At the r²SCAN ΔSCF on HSE06+D3(BJ) geometries level, a W atom (bonded to 1 H at 1.86 Å and 5 Se at 2.50 to 2.53 Å; bonded to the added H; 3.1 Å into the monolayer WSe2 from the other interface) at a Se vacancy with added 2 H (charge -1; spin moment 1 μB; 2.0 Å into the monolayer WSe2 from the interface) in a stack of a-HfO2 on monolayer WSe2 (remark: atoms' shifts narrowly missed their lab check; one small model of the interface; the mean of any spin-split line) shows a core-level W 4f binding-energy shift (relative to the same atom without the defect) of -0.59 eV.

According to r²SCAN ΔSCF, a W atom (bonded to 2 O at 2.06 to 2.14 Å, 1 N at 2.13 Å and 6 W at 2.69 to 3.24 Å; bonded to the added N; in the electrode's outer plane) at N on O's site (1.2 Å outside the electrode's outer plane) in a stack of sandwich of non-crystalline Al2O3 between tungsten (110) slabs enriched in oxygen by 6.2 atoms per nm² (remark: atoms' shifts narrowly missed their lab check; one small model of the interface; the stack has a lower, rebuilt form) has a core-level W 4f binding-energy shift (relative to the same atom without the defect) of -0.09 eV.

According to PBEsol ΔSCF on r²SCAN geometries, a W atom (bonded to 1 O at 1.95 Å, 1 N at 2.08 Å and 6 W at 2.72 to 3.32 Å; bonded to the added N; in the electrode's outer plane that the polarization points away from) at N on O's site (1.3 Å outside the electrode's outer plane that the polarization points away from) in a stack of orthorhombic Hf0.5Zr0.5O2 capacitor with W(001) electrodes and 6.0 excess oxygen atoms per nm² (remark: atoms' shifts narrowly missed their lab check; one small model of the interface; the stack has a lower, rebuilt form) has a core-level W 4f binding-energy shift (relative to the same atom without the defect) of -0.10 eV, an initial-state part of the W 4f shift (relative to the same atom without the defect) of -0.11 eV and a final-state (screening) part of the W 4f shift (relative to the same atom without the defect) of 0.01 eV.

According to HSE06 ΔSCF on r²SCAN geometries, W at an interstitial site (W_i) in m-hafnia (charge 0, atom: W with 6 O at 2.07 to 2.26 Å and 4 Hf at 2.60 to 2.83 Å, part of the defect) (remark: such values missed their lab check, which had only other elements; the ground state's spin is unsure) has a core-level W 4f binding-energy shift (relative to W on Hf's site at charge +2) of -6.95 eV.

According to r²SCAN ΔSCF on HSE06+D3(BJ) geometries, a W atom (bonded to 5 S at 2.37 to 2.40 Å; 2.3 Å from the defect's centre; 3.0 Å into the monolayer WS2 from the other interface) at an S vacancy (charge 0; 1.5 Å into the monolayer WS2 from the interface) in a stack of a-HfO2 on monolayer WS2 (remark: atoms' shifts narrowly missed their lab check; one small model of the interface) has a core-level W 4f binding-energy shift (relative to the mean line inside the monolayer WS2 without the defect) of -0.12 eV.